Computed values

[hybrid DFT (HSE06)] Ga replacing As near the interface between an Al₂O₃ overlayer and In₀.₅Ga₀.₅As(110), at 9.1 Å into In₀.₅Ga₀.₅As off interface 2, the In₀.₅Ga₀.₅As (110) lower face bordering Al₂O₃, with bonds to 2 Ga and 2 In (remark: one site in one model; one charge is only metastable; this method missed its lab check): (+1/0) charge transition level above the VBM of amorphous Al₂O₃ = 3.29 eV, EC − Et (+1/0, a-Al₂O₃) = 2.15 eV
[ωB97M-V/SMD//B3LYP-D4] the second transition state in the aqueous cleavage of the Ge-O bond of GeF3-OSi(OH)3 (a cluster model of a silicate of Ge) by F⁻, 3 further explicit waters, etchant at 1 mol/L, associative path; at this point: Ge-O forms: Wiberg bond index (WBI) for the Ge-O bond to the departing group = 0.71, IAO atomic charge at the Ge centre = 1.90 e, partial charge on the leaving oxygen from intrinsic atomic orbital analysis = -0.98 e, Wiberg bond index of the forming Ge–O bond = 0.05
[HISS] wurtzite BeO (P6₃mc, no. 186), B_Be, net magnetization 0 μB (q = +1), 1 μB (q = 0) (remark: one charge is never the lowest (negative U); such values missed their lab check): reorganization energy in charge state +1, from the optimized geometry of charge state 0 = 3.98 eV
[r2SCAN+rVV10] adsorbate-free Si(001)-(2 × 1), reaction B(CH3)3(g) → B(CH3)2* + CH3* (dissociative adsorption; the two halves go to the two atoms of one dimer) at whichever two nearby dimer atoms give the lowest path (bare Si and bare Si), computational cell spanning 2.36 nm^2 (remark: its k-points omit Γ, so the gap may be too wide): vacuum-aligned highest occupied eigenvalue of the initial slab = -5.35 eV, vacuum-aligned lowest empty level of the slab before the surface reaction = -4.77 eV
[RPBE ΔSCF on r2SCAN+rVV10 geometries] bare (0001)-oriented cobalt surface, surface Co atom (bonded to 9 Co, and to C and 2 Co of the adsorbate; 0.1 Å above the adsorbate-free surface's top heavy atom) beside the adsorbed product of the step CCTBA → CO* + C11H10Co2O5* (CCTBA dissociates at its Co-C bond), surface coverage 1.19 nm⁻² (remark: its lab check passed, but had no case like this; its calibration, in a metal, may not carry over; the product may have lower forms; about the mean of a spin-split line): Co 2p3/2 binding energy (referenced to the Fermi level, calibrated to one measured line) = 778.23 eV
[LDA on PBEsol geometries] Ta₇₂Si₁₈C₁₀ (amorphous), from a melt-quench simulation (remark: a learned potential made the glass): electronic density of states at the Fermi energy = 0.61 states/(eV atom)
[DFT (r2SCAN)] amorphous Ga-Zn oxide (Ga:Zn = 1:2), Zn atom (bonded to 4 O at 1.91 to 2.06 Å) (the highest in coupling of 3 such), defect-free, quenched sample 4 (remark: such values missed their lab check; a learned potential made the glass): QCC C_Q for Zn-67 = 21.3 MHz, EFG asymmetry parameter η = 0.11
[hybrid DFT (HSE06)] rhombohedral BaTiO₃, Zn_Ba, each chemical potential set to the energy per atom of the pure element (remark: not checked against measurements): defect formation energy E^f for a mid-gap Fermi level = 5.14 eV, preferred defect charge q with the electron chemical potential at mid-gap = 0.00 e, E_f(q = +4, EF = E_VBM) = 2.12 eV, E_f(q = +3, EF = E_VBM) = 2.50 eV, E_f(q = +2, EF = E_VBM) = 3.16 eV, E_f(q = 0, EF = E_VBM) = 5.14 eV
[B3LYP-D4/C-PCM] second intermediate in the aqueous oxidation of the Si-Si bond of Si(OH)3-SiH(SiH3)2 (a cluster model of silicon) by H2O2, 3 further explicit waters, etchant at 1 mol/L, multistep oxidation; at this point: adduct: distance between the central Si and the leaving Si = 2.352 angstrom
[RPBE//rev-vdW-DF2] reaction Hhfac* → hfac* + H* on Al/Cu-terminated θ-CuAl2(101), Hhfac: hexafluoroacetylacetone (enol), hfac: hexafluoroacetylacetonate (remark: not checked against measurements; the surface itself rearranges): reaction energy E_rxn, non-interacting separate adsorbates = -0.08 eV
[r2SCAN+rVV10] α-cristobalite SiO₂(101) with 4.9 NH₂ per 100 Å², etch step (*O)3Si(NH2) + HCl(g) → (*O)3SiCl + NH3(g) (HCl replacing NH2), lateral cell size: 1.63 nm² (remark: not checked against measurements; a proton is already shared or passed in the adsorbed state; the surface is metastable, as it has a lower form): pre-reaction adsorption energy (negative = favorable) = -0.78 eV
[r2SCAN+rVV10] TDMAHf + clean InAs(110) adsorption system, coverage 0.64 × 10¹⁴ cm⁻², molecular state: net Bader charge of the adsorbate = 0.10 e, vacuum level shift upon adsorption = -0.94 eV
[PBEsol on rescaled r2SCAN geometries] added oxygen atom in amorphous W₂N, ZPE-uncorrected, 1.96, 2.03 and 2.05 Å from nearby tungsten atoms, at the highest TS of one cell's lowest-barrier percolating path (remark: not checked against measurements; a cell of the glass isn't fully settled; the settled glass's own saddles weren't calculated, which makes the barrier unsure; one hop may have a higher saddle; for H in metallic glasses such barriers are mostly above the measured ones; a learned potential made the glass): permeation activation energy (per atom, referenced to gas-phase triplet O₂) = -0.99 eV
[PBEsol on r2SCAN geometries] Mg_i in amorphous Ru₇₀Ta₃₀, relaxed from the largest voids, site-averaged (remark: the same calculation in r2SCAN missed its lab check; a learned potential made the glass; other atoms move most in some hops; some hops don't start from their lowest state; single hops understate the barrier to diffusion): lowest single-hop migration barrier = 1.88 eV
[DFT (r2SCAN)] wurtzite AlN (P63mc), Ca on Al's site next to a vacancy of Al, net spin 1 μB at charge -1 and 2 μB at charge -2, in a metastable form at charge -2 (remark: the spin is unsure; the pair isn't bound at some charges): mass-weighted displacement ΔQ between charge states -1 and -2 = 2.16 amu^½ Å, largest atomic displacement between the -1 and -2 charge states = 0.25 angstrom
[r2SCAN+rVV10] single Cu adatom on Ru(1 ML, pseudomorphic)/Pt(111) (remark: this method missed its lab check on metal adatoms; the slab's magnetism may be an artefact; the added element's arrangement is assumed): atomic adsorption energy with respect to the isolated atom (negative means binding) = -3.956 eV
[G0W0@ωB97X-D3(BJ)//ωB97X-D3(BJ)] gaseous GeMe(NH2), name: amido(methyl)germanium (remark: not checked against measurements): ionisation energy of occupied level 7, counted from the highest, degenerate levels grouped = 22.1 eV, ionisation energy of occupied level 8, counted from the highest, degenerate levels grouped = 26.4 eV
[hybrid DFT (HSE06)] O interstitial near the interfaces of Hf₀.₅Zr₀.₅O₂ on SiO₂ on Si(001), 0.3 Å into the amorphous Hf0.5Zr0.5O2 from interface 2, the first interface of SiO2 with Hf0.5Zr0.5O2, bonded to 1 Hf + 1 O + 1 Zr at charge 0, bonded to 1 Si + 1 Zr at charge -2 (remark: one site in one model; one charge is only metastable; the defect moves or rebonds away from this site; this method missed its lab check): (0/-2) charge transition level above the Si VBM = -0.90 eV, trap level depth Ec − Et for the 0/-2 transition, relative to Ec of silicon = 2.02 eV, (0/-2) charge transition level above the VBM of amorphous SiO₂ = 2.58 eV, EC − Et (0/-2, a-SiO₂) = 4.89 eV, (0/-2) charge transition level above the VBM of amorphous Hf₀.₅Zr₀.₅O₂ = 2.21 eV, EC − Et (0/-2, a-Hf₀.₅Zr₀.₅O₂) = 3.10 eV
[r2SCAN+rVV10] non-crystalline Y₂O₃, one N2 molecule, min.-energy site, 1 cell, d(center–nearest atom) = 1.41 Å in pristine glass, min. contact d(N···O) = 2.51 Å (remark: not checked against measurements; a learned potential made the glass; bonds of the glass change; counted from a lower form of the glass): incorporation energy relative to the isolated gas species (negative if bound) = 0.24 eV, ZPE correction to E_sol = 0.06 eV
[TASK on r2SCAN+rVV10 geometries] MFM capacitor at V = 0 (film: Pca21 ZrO₂ (001), both electrodes: TiN (111) with Ti termination), 8 cation planes thick, rock-salt TiN strained to fit the film, abrupt single-domain model, polarization counted from cubic fluorite, with 1/2 O added for each outermost cation at its top interface (remark: not checked against measurements; a band edge is near the Fermi level in r2SCAN+rVV10, so carriers may spill into the film; electrons in the film probably pin an interface's barrier; such voltages were far off in lab checks, mostly with the wrong sign): built-in bias Vbi (TE minus BE electron barrier, D = 0) = -0.06 V
[r2SCAN molecular dynamics] Br-modified Al(110) (6.7 Br nm⁻² added to the bare surface), recoil ejection of Al from the surface, outward normal recoil of Al (7 Al-Al, 2 Al-Br surface bonds, depth 2.24 Å below the top atom), cell area 0.90 nm², 0 K (remark: this method missed its lab check on differences between elements' cohesive energies; it passes close to another atom): threshold recoil energy for ejection of Al as AlBr₂ = 9.29 eV
[ωB97X-D3(BJ)] the product complex of the gas-phase ligand exchange SiBr2(CH3)2 + Al(CH3)3 → SiBr(CH3)3 + Al(CH3)2Br, singlet: Si-Br internuclear distance for the bond broken in going from reactants to products = 4.03 angstrom, MBO of the Si–Br bond that breaks in the reaction = 0.00, Al-C internuclear distance for the bond broken in going from reactants to products = 3.98 angstrom, MBO of the Al–C bond that breaks in the reaction = 0.00, r(Si–C) for the bond made in the reaction = 1.85 angstrom, Mayer bond order (MBO) of the Si–C bond created during the reaction = 1.19
[DFT (r2SCAN)] amorphous In-Zn-O with In:Zn = 1:1, O atom (bonded to 1 In and 3 Zn; 3.74 Å from the defect) at an O vacancy (charge +2; the missing O was bonded to 4 In; nearest metals In at 2.2 Å, In at 2.3 Å, In at 2.4 Å, In at 2.8 Å and Zn at 3.2 Å) (remark: not checked against measurements; a learned potential made the glass; without the cell's charged background, about 0.2 eV higher per unit of positive charge; with the core hole its sign may differ): initial-state O 1s core-level shift (CLS) from the mean O binding energy in the defect-free film = 0.30 eV, ΔEB(O 1s, initial state) with respect to the same site in the defect-free cell = 0.12 eV
[HSE06-D3//r2SCAN+rVV10] CH₄ on mixed Cl/NH-terminated β-Si₃N₄(0001), 6.0 Cl and 6.0 NH per nm², coverage 0.67 × 10¹⁴ cm⁻², molecular state (remark: not checked against measurements): energy of adsorption, negative when adsorption is favorable = -0.13 eV